Relaxed structures from a DFT study of Co on Al's site in InAl7N8 (Cm)

They can include metastable forms and reference structures, such as a clean host or a free molecule. Learned potentials proposed many of the starting structures, and made any amorphous part.

A periodic cell (Al27CoIn4N32, charge +1, net moment 3 μB), relaxed in DD-RSH-CAM with forces of up to 0.25 eV/Å left:
64
Lattice="-5.0701 6.3149 5.4776 5.0701 6.3149 -5.4776 -5.1002 6.3149 -5.4806" pbc="T T T"
Al -0.031 10.998 -8.215
N -0.741 9.465 -7.438
Al -2.629 9.475 -7.325
Al -2.543 12.622 -7.301
N -0.586 12.577 -7.26
Al -2.649 15.799 -7.303
Al -0.042 6.314 -5.452
N 1.915 6.322 -5.453
N -3.167 9.483 -5.468
In -0.004 9.483 -5.493
N 2.104 9.477 -5.473
N -2.984 12.632 -5.478
N -3.171 15.792 -5.454
Al -0.033 12.626 -5.405
Al -5.124 15.791 -5.436
Al -2.541 7.9 -4.612
N -0.674 7.794 -4.474
Al 2.515 7.901 -4.537
N -5.753 8.034 -4.504
N -5.749 10.957 -4.48
Al -2.544 11.058 -4.529
N -0.67 11.154 -4.461
Al -2.548 14.21 -4.529
N -5.756 14.322 -4.474
N -5.759 17.267 -4.472
N -3.19 4.705 -2.722
Al -0.03 4.758 -2.74
N 1.891 4.764 -2.717
Co -5.208 7.863 -2.705
N -3.081 7.904 -2.725
Al -0.025 7.883 -2.731
N 1.904 7.879 -2.717
N -3.186 11.045 -2.719
Al -5.097 11.062 -2.743
Al -0.023 11.081 -2.725
Al -5.108 14.229 -2.732
N -3.192 14.229 -2.724
N -0.737 6.328 -1.967
N -5.811 9.514 -1.968
N -0.721 12.64 -1.958
Al -2.504 3.145 -1.831
N -0.587 3.17 -1.828
Al -2.615 6.242 -1.79
Al -2.483 9.543 -1.795
N -0.58 9.477 -1.817
Al -7.591 12.629 -1.842
N -5.672 12.638 -1.825
Al -2.61 12.647 -1.833
Al -0.014 3.191 0.012
N -3.155 6.312 0.033
In 0.007 6.33 -0.013
In -5.077 9.473 -0.004
N -2.974 9.48 0.006
N -8.06 12.631 -0.011
Al -7.618 11.058 0.943
Al -2.527 4.734 0.959
N -5.74 7.791 1.007
Al -2.532 7.903 0.954
Al -2.539 11.058 0.954
N -5.742 11.163 0.997
N -3.177 4.753 2.759
Al -5.091 7.884 2.75
N -3.176 7.877 2.757
In -5.062 6.312 5.464

A periodic cell (Al27CoIn4N32, charge +1, net moment 3 μB), relaxed in DD-RSH-CAM with forces of up to 0.25 eV/Å left:
64
Lattice="-5.0701 6.3149 5.4776 5.0701 6.3149 -5.4776 -5.1002 6.3149 -5.4806" pbc="T T T"
Al -0.025 11.007 -8.197
N -0.733 9.46 -7.435
Al -2.619 9.467 -7.312
Al -2.525 12.619 -7.298
N -0.594 12.576 -7.253
Al -2.711 15.789 -7.315
In -5.086 6.32 -5.468
N -2.991 6.317 -5.467
Al -0.038 6.314 -5.451
Al -5.098 9.527 -5.463
N -3.161 9.476 -5.451
In -0.015 9.485 -5.484
N 2.093 9.479 -5.468
N -2.983 12.634 -5.471
N -3.17 15.788 -5.453
N 1.918 6.321 -5.446
Al -0.028 12.616 -5.412
Al -5.13 15.791 -5.435
N -0.66 7.784 -4.479
Al -2.534 7.891 -4.53
Al 2.474 7.908 -4.516
N -5.75 10.967 -4.485
Al -2.547 11.063 -4.523
Al -2.545 14.205 -4.523
N -5.752 14.323 -4.469
N -5.752 17.272 -4.461
N -5.789 8.072 -4.448
N -0.675 11.159 -4.448
Al -5.084 11.078 -2.767
N -3.182 4.709 -2.721
N 1.9 4.749 -2.717
Al -0.013 4.75 -2.731
Co -5.091 7.867 -2.695
N -3.138 7.898 -2.705
Al -0.039 7.867 -2.728
N 1.881 7.869 -2.708
N -3.184 11.038 -2.71
Al -0.028 11.076 -2.714
Al -5.102 14.229 -2.728
N -3.187 14.226 -2.715
N -0.715 6.302 -1.97
N -5.855 9.502 -2.007
N -0.718 12.645 -1.93
Al -2.502 3.154 -1.822
N -0.579 3.16 -1.815
Al -2.595 6.292 -1.819
Al -2.493 9.479 -1.818
N -0.576 9.475 -1.81
Al -7.594 12.631 -1.828
N -5.671 12.623 -1.822
Al -2.61 12.64 -1.82
N -3.149 6.315 0.032
In 0.012 6.337 -0.023
In -5.065 9.452 -0.005
N -2.972 9.474 0.006
Al -7.616 11.048 0.95
Al -2.532 4.739 0.953
N -5.734 7.785 1.013
Al -2.527 7.893 0.957
N -5.734 11.146 0.986
Al -2.532 11.054 0.957
N -3.186 4.761 2.762
Al -5.086 7.88 2.761
N -3.174 7.874 2.763

A periodic cell (Al27CoIn4N32, charge +3, net moment 3 μB), relaxed in DD-RSH-CAM with forces of up to 0.37 eV/Å left:
64
Lattice="-5.0701 6.3149 5.4776 5.0701 6.3149 -5.4776 -5.1002 6.3149 -5.4806" pbc="T T T"
Al -0.014 11.003 -8.19
N -0.729 9.474 -7.423
Al -2.61 9.47 -7.316
Al -2.545 12.628 -7.345
N -0.599 12.626 -7.258
Al -2.665 15.785 -7.291
N -2.986 6.325 -5.461
Al -5.057 9.504 -5.517
N -3.152 9.473 -5.453
In -0.01 9.479 -5.478
In -5.059 18.881 -5.521
Al -0.04 6.314 -5.436
N 1.92 6.315 -5.435
N 2.111 9.469 -5.447
N -2.932 12.632 -5.444
Al -5.107 15.795 -5.434
N -3.163 15.801 -5.442
Al -2.527 7.897 -4.569
N -0.667 7.791 -4.456
Al 2.446 7.887 -4.514
N -5.718 10.895 -4.453
Al -2.546 10.999 -4.474
N -0.68 11.17 -4.459
Al -2.559 14.272 -4.469
N -5.766 8.051 -4.441
N -5.725 14.331 -4.444
N -5.76 17.279 -4.443
N -3.183 4.717 -2.701
Al -0.017 4.751 -2.732
N 1.896 4.758 -2.7
Co -5.122 7.893 -2.675
N -3.156 7.907 -2.698
Al -0.027 7.889 -2.716
N 1.888 7.878 -2.698
N -3.177 11.032 -2.687
Al -5.07 11.052 -2.707
Al -0.02 11.071 -2.716
Al -5.092 14.229 -2.688
N -3.187 14.234 -2.689
N -0.708 6.317 -1.952
N -5.791 9.454 -1.961
N -0.723 12.648 -1.942
Al -2.5 3.156 -1.807
N -0.579 3.162 -1.819
Al -2.609 6.264 -1.794
Al -2.481 9.515 -1.77
N -0.577 9.481 -1.797
Al -7.584 12.635 -1.83
N -5.668 12.62 -1.812
Al -2.614 12.646 -1.807
In -0.104 6.319 0.013
In -5.069 9.471 0.03
N -2.965 9.473 0.034
Al -5.072 6.316 0.087
N -3.118 6.306 0.053
Al -2.538 4.711 0.985
N -5.758 7.779 1.01
Al -2.535 7.907 0.981
Al -7.606 11.059 0.97
Al -2.545 11.056 0.972
N -5.737 11.162 1.008
N -3.168 4.748 2.777
Al -5.087 7.883 2.758
N -3.172 7.876 2.767

A periodic cell (Al27CoIn4N32, charge +3, net moment 1 μB), relaxed in DD-RSH-CAM with forces of up to 0.15 eV/Å left:
64
Lattice="-5.0701 6.3149 5.4776 5.0701 6.3149 -5.4776 -5.1002 6.3149 -5.4806" pbc="T T T"
Al -0.021 10.982 -8.194
N -0.733 9.457 -7.42
Al -2.614 9.47 -7.313
Al -2.544 12.607 -7.34
Al -2.671 15.792 -7.295
N -0.59 12.576 -7.245
N -2.98 6.322 -5.472
Al -5.079 9.513 -5.493
N -3.16 9.473 -5.451
In -0.009 9.489 -5.474
Al -0.039 6.311 -5.436
N 1.923 6.323 -5.435
N 2.104 9.48 -5.445
N -2.927 12.63 -5.443
Al -5.107 15.804 -5.424
N -3.157 15.803 -5.443
Al -2.529 7.897 -4.596
N -0.667 7.794 -4.456
Al 2.455 7.902 -4.515
N -5.768 8.053 -4.458
N -5.714 10.933 -4.468
Al -2.55 10.998 -4.473
N -5.728 14.335 -4.451
Al -2.563 14.272 -4.47
N -0.684 11.17 -4.444
N -5.761 17.272 -4.444
N -3.183 4.708 -2.703
Al -0.019 4.745 -2.735
N 1.892 4.752 -2.701
N -3.088 7.908 -2.71
Al -0.025 7.891 -2.718
N 1.901 7.871 -2.693
N -3.174 11.034 -2.686
Al -5.071 11.065 -2.725
Al -0.014 11.08 -2.706
Al -5.096 14.222 -2.696
N -3.187 14.234 -2.688
Co -5.192 7.851 -2.631
N -0.716 6.321 -1.961
N -5.8 9.476 -1.999
N -0.716 12.653 -1.924
Al -2.501 3.152 -1.803
N -0.581 3.163 -1.816
Al -2.611 6.237 -1.78
Al -2.462 9.537 -1.764
N -0.565 9.482 -1.795
Al -7.582 12.632 -1.834
N -5.663 12.621 -1.81
Al -2.608 12.65 -1.805
N -3.129 6.307 0.049
In -0.099 6.337 0.005
In -5.07 9.467 0.012
N -2.97 9.472 0.028
In -10.13 12.58 -0.008
Al -5.077 6.306 0.092
Al -2.53 4.724 0.982
N -5.759 7.779 1.008
Al -2.535 7.905 0.979
Al -7.608 11.064 0.965
Al -2.542 11.058 0.971
N -5.737 11.154 1.002
N -3.166 4.75 2.774
Al -5.085 7.883 2.764
N -3.171 7.879 2.768

A periodic cell (Al27CoIn4N32, charge +4, net moment 2 μB), relaxed in HSE06 with forces of up to 0.11 eV/Å left:
64
Lattice="-5.0701 6.3149 5.4776 5.0701 6.3149 -5.4776 -5.1002 6.3149 -5.4806" pbc="T T T"
In -0.034 12.618 -10.937
Al -0.014 10.972 -8.228
N -0.744 9.466 -7.423
Al -2.636 9.473 -7.314
Al -2.569 12.63 -7.316
N -0.552 12.626 -7.301
Al -2.696 15.768 -7.323
N -3.02 6.313 -5.467
Al -0.027 6.311 -5.465
Al -5.084 9.544 -5.481
N -3.173 9.49 -5.455
In -0.004 9.47 -5.494
N 2.099 9.466 -5.453
N -3.001 12.633 -5.486
N -3.156 15.781 -5.468
N 1.92 6.326 -5.435
Al -2.601 7.899 -4.574
N -0.718 7.793 -4.458
Al 2.458 7.895 -4.495
N -5.765 10.982 -4.463
Al -2.584 11.06 -4.515
Al -2.582 14.202 -4.511
N -5.779 17.223 -4.475
N -5.739 8.086 -4.374
N -0.688 11.188 -4.442
N -5.779 14.341 -4.443
N -3.196 4.69 -2.716
Al -0.03 4.747 -2.726
N 1.886 4.762 -2.705
Co -5.154 7.881 -2.698
N -3.266 7.89 -2.712
Al -0.044 7.882 -2.721
N 1.865 7.865 -2.708
N -3.189 11.045 -2.707
Al -5.071 11.088 -2.747
Al -0.019 11.073 -2.685
Al -5.093 14.209 -2.687
N -3.197 14.22 -2.709
N -0.763 6.327 -1.977
N -5.795 9.432 -2.049
N -0.721 12.641 -1.918
Al -2.505 3.139 -1.821
N -0.586 3.161 -1.804
Al -2.644 6.253 -1.809
Al -2.526 9.516 -1.799
N -0.612 9.465 -1.824
Al -7.604 12.629 -1.823
N -5.679 12.615 -1.806
Al -2.611 12.643 -1.813
In 0.001 6.33 -0.056
Al -5.053 6.318 0.031
N -3.151 6.305 0.035
In -5.086 9.451 -0.009
N -3.007 9.464 0.011
Al 0.004 9.475 -0.013
Al -2.555 4.735 0.977
N -5.757 7.753 1.026
Al -2.583 7.89 0.975
Al -2.57 11.045 0.966
Al -7.647 11.05 0.954
N -5.757 11.147 0.991
N -3.178 4.743 2.779
Al -5.081 7.879 2.788
N -3.182 7.873 2.775

A periodic cell (Al27CoIn4N32, charge +4), relaxed in HSE06:
64
Lattice="-5.0701 6.3149 5.4776 5.0701 6.3149 -5.4776 -5.1002 6.3149 -5.4806" pbc="T T T"
Al -0.015 10.99 -8.234
N -0.746 9.485 -7.413
N -0.588 12.706 -7.353
Al -2.642 9.478 -7.306
Al -2.585 12.647 -7.323
Al -2.687 15.762 -7.32
N -3.014 6.307 -5.466
Al -0.023 6.313 -5.463
Al -5.093 9.52 -5.458
In 0.007 9.466 -5.489
N -3.001 12.643 -5.482
N -3.156 15.781 -5.469
In -5.097 18.914 -5.482
N 1.92 6.319 -5.437
N -3.18 9.487 -5.448
N 2.11 9.455 -5.45
Al -2.604 7.898 -4.576
N -0.724 7.791 -4.459
Al 2.468 7.881 -4.488
N -5.762 10.972 -4.461
Al -2.582 11.062 -4.522
N -0.684 11.197 -4.468
Al -2.577 14.208 -4.506
N -5.775 17.206 -4.478
N -5.73 8.004 -4.354
N -5.776 14.356 -4.443
N -3.202 4.699 -2.714
Al -0.031 4.75 -2.711
N 1.883 4.763 -2.706
Co -5.117 7.911 -2.717
N -3.307 7.906 -2.721
Al -0.049 7.882 -2.721
N 1.849 7.873 -2.71
N -3.191 11.041 -2.713
Al -5.073 11.069 -2.745
Al -0.016 11.074 -2.701
Al -5.095 14.22 -2.676
N -3.2 14.223 -2.706
N -0.77 6.333 -1.965
N -5.774 9.378 -2.008
N -0.726 12.632 -1.932
Al -2.508 3.142 -1.819
N -0.588 3.155 -1.791
Al -2.645 6.263 -1.81
Al -2.527 9.52 -1.801
N -0.618 9.469 -1.836
Al -7.603 12.625 -1.822
N -5.678 12.609 -1.807
Al -2.616 12.639 -1.818
Al -5.057 6.344 0.02
N -3.155 6.308 0.031
In 0.001 6.309 -0.048
In -5.081 9.464 0.01
N -3.002 9.462 0.012
Al 0.013 9.476 -0.032
Al -2.547 4.73 0.973
N -5.753 7.763 1.033
Al -2.585 7.889 0.973
Al -7.643 11.048 0.956
Al -2.566 11.042 0.967
N -5.756 11.158 1.008
N -3.171 4.74 2.775
Al -5.082 7.877 2.794
N -3.178 7.873 2.774

A periodic cell (Al27CoIn4N32, charge +3, net moment 1 μB), relaxed in HSE06:
64
Lattice="-5.0701 6.3149 5.4776 5.0701 6.3149 -5.4776 -5.1002 6.3149 -5.4806" pbc="T T T"
Al 0.001 10.994 -8.226
N -0.729 9.484 -7.419
Al -2.623 9.478 -7.301
Al -2.564 12.651 -7.317
N -0.57 12.714 -7.343
Al -2.677 15.767 -7.314
N -2.996 6.311 -5.463
In 0.014 9.475 -5.47
N -2.98 12.646 -5.479
Al -5.079 15.794 -5.501
N -3.147 15.786 -5.464
Al -0.034 6.317 -5.43
N 1.932 6.32 -5.431
Al -5.076 9.522 -5.45
N -3.166 9.487 -5.444
N 2.135 9.455 -5.444
Al -2.559 7.899 -4.575
N -0.693 7.793 -4.47
Al 2.479 7.883 -4.488
N -5.748 10.976 -4.455
Al -2.532 11.063 -4.523
N -0.657 11.174 -4.483
Al -2.538 14.215 -4.505
N -5.758 17.222 -4.472
N -5.761 14.351 -4.44
N -5.715 8.003 -4.348
N -3.183 4.705 -2.708
Al -0.022 4.75 -2.717
N 1.9 4.766 -2.7
Co -5.099 7.917 -2.708
N -3.285 7.91 -2.717
Al -0.044 7.883 -2.737
N 1.864 7.876 -2.705
N -3.17 11.043 -2.711
Al -5.054 11.072 -2.739
Al -0.017 11.079 -2.728
Al -5.079 14.222 -2.672
N -3.181 14.226 -2.703
N -0.754 6.335 -1.956
N -5.757 9.387 -2.001
N -0.71 12.636 -1.931
Al -2.492 3.145 -1.808
N -0.571 3.159 -1.783
Al -2.633 6.27 -1.797
Al -2.503 9.522 -1.797
N -0.596 9.472 -1.832
Al -7.589 12.624 -1.82
N -5.664 12.61 -1.802
Al -2.6 12.642 -1.811
N -3.149 6.312 0.04
In 0.024 6.313 -0.04
In -5.064 9.468 0.025
N -2.971 9.469 0.015
In -10.148 12.606 -0.006
Al -5.076 6.347 0.087
Al -2.538 4.732 0.974
N -5.731 7.8 1.032
Al -2.572 7.891 0.977
Al -2.55 11.048 0.969
Al -7.612 11.051 0.957
N -5.735 11.156 1.008
N -3.159 4.741 2.778
Al -5.076 7.884 2.779
N -3.164 7.876 2.781

A periodic cell (Al27CoIn4N32, charge +2, net moment 2 μB), relaxed in HSE06 with forces of up to 0.11 eV/Å left:
64
Lattice="-5.0701 6.3149 5.4776 5.0701 6.3149 -5.4776 -5.1002 6.3149 -5.4806" pbc="T T T"
Al -0.011 10.982 -8.208
N -0.728 9.466 -7.409
Al -2.618 9.474 -7.301
Al -2.551 12.629 -7.297
N -0.54 12.629 -7.263
Al -2.688 15.773 -7.302
In -5.079 6.308 -5.458
N -2.992 6.315 -5.461
Al -5.083 9.545 -5.455
In 0.004 9.477 -5.464
N -2.968 12.631 -5.475
In -5.085 12.658 -5.494
N -3.155 15.787 -5.452
Al -0.036 6.315 -5.435
N 1.929 6.328 -5.428
N -3.161 9.483 -5.443
N 2.123 9.461 -5.445
Al -5.122 15.785 -5.428
Al -2.555 7.897 -4.568
N -0.683 7.789 -4.455
Al 2.478 7.896 -4.49
N -5.743 10.971 -4.469
Al -2.532 11.06 -4.516
Al -2.546 14.207 -4.51
N -5.745 14.32 -4.455
N -5.754 17.268 -4.457
N -5.726 8.075 -4.378
N -0.657 11.156 -4.441
Al -5.066 11.083 -2.756
N -3.183 4.696 -2.707
Al -0.027 4.749 -2.723
N 1.9 4.764 -2.698
Co -5.144 7.868 -2.691
N -3.223 7.888 -2.702
Al -0.042 7.876 -2.714
N 1.88 7.866 -2.696
N -3.173 11.042 -2.704
Al -0.019 11.075 -2.698
Al -5.097 14.223 -2.71
N -3.183 14.225 -2.704
N -0.744 6.318 -1.959
N -5.785 9.439 -2.032
N -0.709 12.649 -1.914
Al -2.495 3.14 -1.809
N -0.574 3.16 -1.795
Al -2.626 6.252 -1.782
Al -2.502 9.518 -1.789
N -0.59 9.469 -1.804
Al -7.588 12.631 -1.82
N -5.666 12.616 -1.802
Al -2.605 12.646 -1.809
In -5.062 9.452 0.005
N -2.972 9.476 0.02
Al -5.077 6.315 0.109
N -3.148 6.31 0.055
Al -2.525 4.734 0.976
N -5.734 7.794 1.028
Al -2.524 7.897 0.974
Al -7.615 11.048 0.958
N -5.733 11.143 0.993
Al -2.537 11.055 0.971
N -3.164 4.744 2.785
Al -5.074 7.887 2.775
N -3.163 7.877 2.778

A periodic cell (Al27CoIn4N32, charge +2), relaxed in HSE06 with forces of up to 0.12 eV/Å left:
64
Lattice="-5.0701 6.3149 5.4776 5.0701 6.3149 -5.4776 -5.1002 6.3149 -5.4806" pbc="T T T"
Al -0.006 11 -8.228
N -0.727 9.488 -7.411
Al -2.62 9.478 -7.3
Al -2.568 12.645 -7.304
N -0.57 12.708 -7.324
Al -2.689 15.765 -7.296
N -2.988 6.311 -5.462
In 0.014 9.472 -5.466
In -5.085 12.645 -5.488
N -2.968 12.633 -5.474
Al -0.037 6.316 -5.425
N 1.928 6.324 -5.427
Al -5.08 9.525 -5.439
N -3.163 9.483 -5.441
N 2.134 9.453 -5.443
Al -5.125 15.78 -5.436
N -3.16 15.785 -5.449
Al -2.56 7.897 -4.568
N -0.692 7.792 -4.456
Al 2.481 7.884 -4.481
N -5.741 10.954 -4.459
Al -2.526 11.062 -4.523
N -0.647 11.166 -4.465
Al -2.545 14.209 -4.508
N -5.742 14.314 -4.455
N -5.753 17.26 -4.465
N -5.715 8.005 -4.34
N -3.184 4.701 -2.703
Al -0.027 4.758 -2.715
N 1.898 4.765 -2.699
Co -5.114 7.91 -2.703
N -3.281 7.904 -2.709
Al -0.049 7.876 -2.715
N 1.862 7.873 -2.698
N -3.172 11.046 -2.71
Al -5.061 11.07 -2.748
Al -0.018 11.072 -2.708
Al -5.097 14.229 -2.711
N -3.186 14.225 -2.702
N -0.752 6.322 -1.952
N -5.765 9.384 -1.997
N -0.709 12.642 -1.927
Al -2.492 3.138 -1.808
N -0.57 3.158 -1.783
Al -2.629 6.265 -1.788
Al -2.509 9.521 -1.793
N -0.603 9.468 -1.812
Al -7.581 12.629 -1.818
N -5.659 12.61 -1.799
Al -2.602 12.646 -1.808
In -5.054 9.462 0.031
N -2.966 9.473 0.021
In -10.143 12.607 0.001
Al -5.072 6.34 0.1
N -3.148 6.31 0.05
Al -2.522 4.728 0.977
N -5.733 7.798 1.035
Al -2.518 7.895 0.974
Al -7.615 11.046 0.96
N -5.737 11.149 1.006
Al -2.534 11.054 0.97
N -3.157 4.741 2.787
Al -5.075 7.884 2.78
N -3.161 7.876 2.778

A periodic cell (Al27CoIn4N32, charge +1, net moment 3 μB), relaxed in HSE06 with forces of up to 0.15 eV/Å left:
64
Lattice="-5.0701 6.3149 5.4776 5.0701 6.3149 -5.4776 -5.1002 6.3149 -5.4806" pbc="T T T"
Al -0.022 11.01 -8.203
N -0.732 9.465 -7.427
Al -2.622 9.469 -7.307
Al -2.533 12.623 -7.302
N -0.59 12.606 -7.272
Al -2.698 15.784 -7.313
In -5.084 6.326 -5.456
N -2.991 6.318 -5.465
Al -5.097 9.527 -5.459
In -0.005 9.483 -5.479
N 2.102 9.475 -5.465
N -2.982 12.633 -5.473
N -3.167 15.786 -5.454
Al -0.033 6.313 -5.447
N 1.921 6.319 -5.443
N -3.164 9.475 -5.447
Al -0.025 12.623 -5.415
Al -5.125 15.791 -5.439
N -0.663 7.786 -4.476
Al -2.537 7.893 -4.536
Al 2.477 7.903 -4.51
N -5.752 10.966 -4.482
Al -2.546 11.059 -4.523
N -0.671 11.159 -4.45
Al -2.547 14.206 -4.521
N -5.751 14.321 -4.469
N -5.753 17.27 -4.464
N -5.776 8.07 -4.42
Al -5.083 11.07 -2.763
N -3.183 4.708 -2.721
Al -0.017 4.747 -2.733
N 1.899 4.751 -2.715
Co -5.119 7.908 -2.717
N -3.166 7.902 -2.709
Al -0.037 7.868 -2.726
N 1.882 7.867 -2.706
N -3.183 11.036 -2.709
Al -0.024 11.077 -2.709
Al -5.103 14.225 -2.725
N -3.188 14.225 -2.714
N -0.727 6.304 -1.969
N -5.838 9.466 -2.031
N -0.714 12.648 -1.922
Al -2.503 3.152 -1.822
N -0.579 3.157 -1.81
Al -2.611 6.291 -1.818
Al -2.494 9.483 -1.818
N -0.578 9.473 -1.812
Al -7.594 12.63 -1.825
N -5.67 12.618 -1.816
Al -2.609 12.64 -1.818
N -3.153 6.317 0.031
In 0.012 6.335 -0.024
In -5.07 9.447 -0.031
N -2.975 9.473 0.004
Al -7.615 11.046 0.948
Al -2.535 4.742 0.954
N -5.734 7.79 1.012
Al -2.529 7.893 0.956
N -5.729 11.136 0.982
Al -2.535 11.05 0.956
N -3.178 4.759 2.765
Al -5.083 7.882 2.761
N -3.17 7.874 2.764

A periodic cell (Al27CoIn4N32, charge +2), relaxed in DD-RSH-CAM with forces of up to 0.13 eV/Å left:
64
Lattice="-5.0701 6.3149 5.4776 5.0701 6.3149 -5.4776 -5.1002 6.3149 -5.4806" pbc="T T T"
Al -0.003 11.002 -8.232
N -0.723 9.493 -7.415
Al -2.614 9.478 -7.297
Al -2.574 12.644 -7.302
N -0.573 12.73 -7.341
Al -2.685 15.765 -7.299
N -2.989 6.311 -5.463
In 0.01 9.471 -5.467
In -5.092 12.644 -5.485
N -2.972 12.633 -5.474
N -3.157 15.785 -5.452
In -5.077 18.914 -5.479
Al -0.041 6.316 -5.424
N 1.926 6.324 -5.428
Al -5.085 9.523 -5.431
N -3.165 9.479 -5.439
N 2.131 9.453 -5.44
Al -5.127 15.779 -5.434
Al -2.557 7.893 -4.568
N -0.692 7.792 -4.455
Al 2.483 7.885 -4.484
N -5.742 10.952 -4.455
Al -2.529 11.063 -4.524
N -0.652 11.168 -4.469
Al -2.545 14.206 -4.509
N -5.742 14.316 -4.453
N -5.753 17.258 -4.465
N -5.712 7.995 -4.338
N -3.181 4.706 -2.703
Al -0.027 4.758 -2.709
N 1.9 4.762 -2.7
Co -5.112 7.918 -2.711
N -3.295 7.912 -2.709
Al -0.048 7.874 -2.717
N 1.866 7.874 -2.699
N -3.171 11.043 -2.708
Al -5.06 11.064 -2.748
Al -0.018 11.072 -2.716
Al -5.094 14.232 -2.712
N -3.181 14.226 -2.701
N -0.752 6.323 -1.952
N -5.755 9.373 -1.989
N -0.707 12.639 -1.932
Al -2.492 3.141 -1.804
N -0.569 3.152 -1.78
Al -2.627 6.268 -1.788
Al -2.505 9.524 -1.785
N -0.6 9.469 -1.815
Al -7.58 12.625 -1.818
N -5.658 12.609 -1.803
Al -2.6 12.645 -1.809
N -3.154 6.312 0.048
In -5.057 9.465 0.041
N -2.968 9.472 0.026
Al -5.078 6.341 0.098
Al -2.52 4.728 0.973
N -5.735 7.796 1.036
Al -2.515 7.895 0.976
Al -7.612 11.048 0.958
Al -2.531 11.054 0.969
N -5.735 11.152 1.013
N -3.156 4.738 2.783
Al -5.072 7.88 2.778
N -3.158 7.876 2.781

A periodic cell (Al27CoIn4N32, charge +2, net moment 2 μB), relaxed in DD-RSH-CAM with forces of up to 0.29 eV/Å left:
64
Lattice="-5.0701 6.3149 5.4776 5.0701 6.3149 -5.4776 -5.1002 6.3149 -5.4806" pbc="T T T"
Al -0.02 10.981 -8.2
N -0.734 9.46 -7.416
Al -2.62 9.472 -7.305
Al -2.546 12.616 -7.284
Al -2.698 15.786 -7.301
N -0.565 12.585 -7.24
In -5.072 6.299 -5.467
N -2.983 6.314 -5.466
Al -5.092 9.536 -5.467
In -0.003 9.486 -5.471
N 2.111 9.468 -5.453
N -2.976 12.632 -5.466
In -5.089 12.654 -5.485
Al -0.032 6.32 -5.437
N 1.929 6.327 -5.429
N -3.163 9.484 -5.446
Al -0.018 12.617 -5.367
Al -5.121 15.786 -5.42
N -3.159 15.788 -5.447
Al -2.534 7.901 -4.593
N -0.671 7.791 -4.456
Al 2.479 7.905 -4.499
N -5.745 10.961 -4.472
Al -2.537 11.061 -4.513
Al -2.543 14.206 -4.51
N -5.749 14.321 -4.457
N -5.753 17.268 -4.451
N -5.748 8.066 -4.431
N -0.666 11.153 -4.431
Al -5.073 11.087 -2.755
N -3.184 4.695 -2.706
Al -0.023 4.754 -2.729
N 1.896 4.761 -2.699
Co -5.173 7.827 -2.668
N -3.113 7.9 -2.707
Al -0.033 7.877 -2.715
N 1.893 7.867 -2.694
N -3.178 11.045 -2.702
Al -0.017 11.077 -2.699
Al -5.1 14.227 -2.715
N -3.186 14.221 -2.706
N -0.744 6.322 -1.959
N -5.811 9.49 -1.995
N -0.711 12.648 -1.922
Al -2.498 3.134 -1.812
N -0.579 3.168 -1.811
Al -2.616 6.225 -1.765
Al -2.48 9.542 -1.78
N -0.579 9.473 -1.799
Al -7.583 12.634 -1.825
N -5.663 12.625 -1.803
Al -2.603 12.648 -1.808
In -5.056 9.455 0.022
N -2.966 9.478 0.022
N -3.148 6.306 0.056
Al -2.525 4.726 0.978
N -5.734 7.789 1.025
Al -2.523 7.897 0.974
Al -7.618 11.048 0.958
Al -2.533 11.06 0.974
N -5.739 11.156 0.995
N -3.171 4.755 2.782
Al -5.08 7.885 2.771
N -3.17 7.878 2.774
